Calculated properties

HSE06 gives ordered Al₀.₇₅In₀.₂₅Se (space group Pm3̄m) a frequency of the lowest Γ-point optical mode (negative values denote imaginary frequencies) of 58.63 cm-1.